DFT results

We ran r2SCAN+rVV10 on the (001) surface of CuAu-ordered InAlAs2 in P-4m2 (ending in half a plane of In over As, from the bulk band edges) and found that its electron affinity is 3.61 eV. When an As_S center in NaS2 in I-42d, no. 122 (atomic position 16e: 0.12, 0.65, 0.65) is calculated with r2SCAN with HSE06 band edges, the unpaired electrons (charge +1) is 0.00, the unpaired electrons (charge 0) is 1 and the unpaired electrons (charge -1) is 0.00. We ran r2SCAN+rVV10 with HSE06 band edges on Sb on Te's site in Sc2Te3 in Fddd (site 32h at 0.12 0.37 0.54, in the growth that favours it most) and found that its formation energy with Fermi level at valence band top (charge +1) is 1.42 eV, its formation energy with Fermi level at valence band top (charge 0) is 1.02 eV and its formation energy with Fermi level at valence band top (charge -1) is 1.03 eV. We ran HSE06 on La on Hf's site next to Ta on Hf's site in HfO2 in Pca21 (remark: some electrons of La_Hf–Ta_Hf(-5) may be the host's own; La_Hf–Ta_Hf(-5) may not be converged; some electrons of Ta_Hf(-4) may be the host's own) and found that its binding energy (positive if they attract) (La_Hf(-1) + Ta_Hf(-4) → La_Hf–Ta_Hf(-5)) is -0.19 eV.